Computed values

With PBEsol on r2SCAN geometries, we obtain for a Zr dopant on a Mo site (Zr_Mo) in molybdenum carbide MoC [P-6m2, no. 187] (chemical-potential range limited by precipitation of the pure elements or by vacancies forming spontaneously, without other compounds as competing phases) (remark: not checked against measurements) a solution energy (Mo-rich, Zr from bulk Zr) of 0.90 eV and a solution energy (C-rich, Zr from bulk Zr) of 0.45 eV.
Calculations on HCOOH* dissociation into COOH* + H* on the Mo(321) surface at an acac coverage of 1.8 nm⁻² (1.67 nm² cell, acac: acetylacetonate) with harmonic transition-state theory on r2SCAN+rVV10//rev-vdW-DF2 (remark: the same calculation in rev-vdW-DF2 missed its lab check on clean surfaces' barriers; the layer has a lower arrangement that the search missed; any barrier to entering the layer is left out) yield a log10 of the reaction probability per collision from the gas (300 °C, if the layer doesn't block it) of 0.0.
With HSE06 on r2SCAN geometries, we obtain for a Zn atom (with a share of the trapped electrons; neighbours O at 1.96 and 1.98 Å; nearest metal Zn at 2.53 Å; 1.5 Å from the defect) at an O vacancy (charge 0; the missing O was bonded to 4 Zn; nearest metals Zn at 1.2 Å, Zn at 1.5 Å, Zn at 2.6 Å, Zn at 3.0 Å and Zn at 3.0 Å) in amorphous In-Zn oxide (In:Zn = 1:3) (remark: such values missed their lab check; a learned potential made the glass; it may ionize in a larger cell; includes a lasting rearrangement of the glass) a quadrupole coupling C_Q of ⁶⁷Zn of 40.9 MHz and a field-gradient asymmetry η of 0.31.
With rev-vdW-DF2, we obtain for CH2C(CH2)N* dissociation to CH2CN* and CH2* on Si-precovered, Si-terminated NiSi2(111) (15.6 added atoms/nm²) (simulation cell of 1.15 nm² in the surface plane) (remark: the surface itself rearranges; the barrier may be too low, as DFT didn't follow the whole path) a C-C distance in the transition state (breaking bond) of 2.77 Å, a magnitude of the transition state's imaginary frequency (rigid slab) of 216 cm-1, a net Bader charge on the adsorbate in the transition state of -1.90 e and a zero-point correction to the forward barrier of -0.15 eV.
With ωB97X-D3(BJ), we obtain for the transition state of the gas-phase reaction Hf(CH3O)(MeCp)2(CH3) + cyclo[OSiH2OSiH2OSiH2] → Hf(OSiH2OSiH2OSiH2OCH3)(MeCp)2(CH3) (singlet path; second reactant: a molecular model of a siloxane ring of three Si; surface modeled: silica) a Hf-O distance (breaking bond) of 2.27 Å, a Hf-O Mayer bond order (breaking bond) of 0.35, a Si-O distance (breaking bond) of 1.85 Å, a Si-O Mayer bond order (breaking bond) of 0.69, a Hf-O distance (forming bond) of 2.22 Å and a Hf-O Mayer bond order (forming bond) of 0.36.
Calculations on the etch step (*Ge)(*Si)GeH2 → the surface without it + GeH2(g) (GeH2 leaving; once the site has reacted with 1 H2) on Si0.5Ge0.5(100)-(2×1):H (one H per dimer atom) (at the Ge that starts bonded to H at 1.53, H at 1.54, Si at 2.39 and Ge at 2.43 Å, whose 2.39 Å bond breaks, whose 2.43 Å bond breaks, 1.22 nm² cell) with r2SCAN+rVV10 (remark: one random arrangement of the alloy) yield a change in the cell's outward dipole (after the step, with any gaseous product gone, from the surface before the step) of -0.05 e Å.
With DFT (PBEsol), we obtain for the band of the symmetric N-H stretch of weakly hydrogen-bonded NH2 bonded to Si (one mode per cell) at the reacting site after the step N-H* + Hf(NMe2)4 → N-Hf(NMe2)3* + HNMe2 on β-Si3N4(10-10) with 4.5 NH2 and 4.5 NH per nm² (1.3 nm² cell) (remark: not checked against measurements; the product may have lower forms) an infrared intensity (per cell, field normal to the surface) of 2.4 km/mol.
Calculations on the reaction Co(CO)4* → Co(CO)3* + CO* on Co/Si-terminated CoSi(100) precovered with 2.6 N(CH3)2 per nm² (simulation cell of 1.17 nm² in the surface plane) with harmonic transition-state theory on optB88-vdW//rev-vdW-DF2 (remark: the same calculation in rev-vdW-DF2 missed its lab check on clean surfaces' barriers; an adsorbed state may be short-lived; it may split as it lands; the barrier may be too high, as the path starts above the reactants' lowest state; the saddle is mainly another motion than the bond's breaking; may be too fast, as any rise to the separated fragments isn't counted) yield a log10 of the forward rate constant in s⁻¹ (200 °C) of 6.6, a log10 of the forward rate constant in s⁻¹ (300 °C) of 7.6 and a log10 of the forward rate constant in s⁻¹ (400 °C) of 8.3.
Calculations on a C atom (in a molecule with no bond to the surface; bonded to H, 2 C and Pt; one of 4 alike) of intact adsorbed Pt(MeCp)Me3 on bare NiAl(110) (coverage 1.08 per nm²) with RPBE ΔSCF on r2SCAN+rVV10 geometries (remark: not checked against measurements) yield a core-level C 1s binding-energy shift (relative to C bonded to H, 2 C and Pt in gaseous Pt(MeCp)Me3, a mean over 4 such atoms, after adding the adsorbate-free surface's work function) of -0.84 eV.
With HSE06//r2SCAN+rVV10, we obtain for the reaction OH(surface) + 1/2 F2(g) → F(surface) + 1/2 O2(g) + 1/2 H2(g) on Si(111), with one OH on each top Si atom, after replacing 5.2 OH per nm² by F (1.15 nm² cell) (remark: r2SCAN+rVV10 missed its lab check on metals) a mean reaction energy (from zero up to this coverage) of -0.62 eV.
With HSE06 ΔSCF on r2SCAN+rVV10 geometries, we obtain for a C atom (in C7H5CoO2; bonded to O and Co, and to N of the surface) of reacted CoCp(CO)2 (turned into C7H7CoNO2 (with NH2 from the slab, on Hf)) on aminated monoclinic HfO2(001) (bridging NH2: 3.8 nm⁻², bridging OH: 3.8 nm⁻²) (surface coverage 0.95 nm⁻²) (remark: not checked against measurements; the surface is metastable, as it has a lower form; other products may be lower; less sure, as electrons probably drifted into a level that the hole pulls down) a core-level C 1s binding-energy shift (relative to C bonded to O and Co in gaseous CoCp(CO)2) of -1.45 eV.
With r2SCAN meta-GGA, we obtain for diffusion of Si along the Rh(111)–α-quartz SiO2(0001) coincidence boundary, SiO2 being O-terminated (periodic interface cell with 13:4 surface cells, 13.9° between the lattices, SiO2 strain -1.5% × -1.5%) (remark: this method missed its lab check; an idealized interface) a migration barrier of the pair of substitutional Si and a vacancy on Rh sites (along [-101]) of 1.74 eV and a migration barrier of the pair of substitutional Si and a vacancy on Rh sites (along [1-21]) of 1.74 eV.
With r2SCAN ΔSCF on r2SCAN+rVV10 geometries, we obtain for an N atom (in C2H6N; bonded to 2 C, and to Ga of the surface) of the adsorbed product of the step Hf(NMe2)3* → Hf(NMe2)2* + NMe2* (earlier: Hf(NMe2)4 dissociates at its bond to NMe2) on pristine am-InGaZnO4 surface (surface coverage 0.86 nm⁻²) (remark: its lab check passed, but had no case like this; one small patch, and a learned potential made the glass; the product may have lower forms) a core-level N 1s binding energy (from the vacuum level of the adsorbate-free surface, calibrated to one measured line) of 403.50 eV.
With PBEsol on HSE06 geometries, we obtain for a vacancy–C defect pair (Va_B–C_N) in BN [F-43m, no. 216] (charge 0, spin 1, about C3v symmetry, nucleus: B with 4 N at 1.53 to 1.58 Å, 1.53 Å from the atom with the most spin, mean of 6 alike) an isotropic ¹¹B hyperfine coupling a of -5.32 MHz, an axial ¹¹B hyperfine coupling b (A∥ = a + 2b) of 1.25 MHz and a net spin on the atom (in its Voronoi cell) of 0.002 electrons.
Calculations on a free-standing 3.94 nm thick (0001) film of Ti [P63/mmc] (17 atomic layers) with PBEsol on rescaled r2SCAN geometries (remark: functionals differ widely on its moments) yield a largest atomic magnetic moment of 0.12 μB, a lowest atomic magnetic moment (negative if opposed to the largest) of -0.02 μB and a net sum of the atomic magnetic moments (per 17-atom cell) of 0.20 μB.
With HSE06 hybrid DFT, we obtain for F on N's site with added H near the interface of Si3N4 on the polar faces of GaN (Ga-face GaN(0001)/Si3N4, interface no. 1, 1.2 Å on the GaN side) (remark: one site in one model; not checked against measurements) a binding energy (positive if bound) relative to a free H atom (charge +1 before and after) of 2.70 eV and a binding energy (positive if bound) relative to a free H atom (Fermi level at the CBM of GaN) of 1.80 eV.